Within DFT-LDA, NbPt [Amm2] (remark: doubtful: it includes the strain energy of another functional's geometry) is found to have a formation energy of -0.5 eV per atom.
monoclinic ZrWSe4 [P2/m, No. 10] was studied in HSE06 hybrid DFT (remark: doubtful: it includes the strain energy of another functional's geometry), where its formation energy equals -0.8 eV per atom.
Within DFT-LDA, rhombohedral Sc2In2N [R-3m, No. 166] (remark: doubtful: it includes the strain energy of another functional's geometry) is found to have a formation energy of -1.2 eV per atom.
ZrBiSe [Immm] was studied in DFT-LDA, where its formation energy equals -0.8 eV per atom.
Within HSE06 hybrid DFT, Ba2La2AsP [Imma] is found to have a formation energy of -1.0 eV per atom.
Within HSE06 hybrid DFT, monoclinic ordered In0.75Ga0.25As0.75Sb0.25 [Pm, No. 6] is found to have a formation energy of -0.3 eV per atom.
Within DFT (PBEsol), B2 AuMg [Pm-3m] is found to have a formation energy of -0.6 eV per atom.
NbTa2Mo [Fm-3m] was studied in rev-vdW-DF2, where its formation energy equals -0.1 eV per atom.
cubic Au3VTe4 [P-43m, No. 215] was studied in HSE06 hybrid DFT (remark: doubtful: it includes the strain energy of another functional's geometry), where its formation energy equals -0.2 eV per atom.
Within r2SCAN meta-GGA, InBiS2 [P2/c] is found to have a formation energy of -0.6 eV per atom.
Within DFT (PBEsol), rhombohedral Sc3In2Al2N7 [R-3m, No. 166] is found to have a formation energy of -1.1 eV per atom.
hexagonal Mg3Ir2PdIn3 [P-62m, No. 189] was studied in DFT (PBEsol), where its formation energy equals -0.3 eV per atom.